{"compound": "reactant complex of the gas-phase insertion Pt(MeCp)(CH3)3 + GeH2 → Pt(GeH2CH3)(MeCp)(CH3)2", "system": "total electron spin 0", "method": "ωB97X-D3(BJ)", "scissile Pt–C bond distance [Å]": 2.02, "Mayer bond index of the Pt-C bond that the reaction cleaves": 1.05, "Pt-Ge bond distance (bond that forms during the reaction) [Å]": 2.46, "Pt-Ge MBO (bond formed on reaction)": 0.70, "Ge-C bond distance (bond that forms during the reaction) [Å]": 3.36, "Ge-C MBO (bond formed on reaction)": 0.00}
{"compound": "gaseous Pt(CO)2(py)", "system": "name: dicarbonyl(pyridine)platinum", "method": "ωB97X-D3(BJ)", "r(Pt-C) (center to ligand) [Å]": 1.894, "R_Pt–N [Å]": 2.261, "C–Pt–C angle [degrees]": 127, "smallest angle subtended at platinum by its carbon and nitrogen neighbours [degrees]": 116, "widest angle at platinum between Pt–C and Pt–N bonds [degrees]": 117}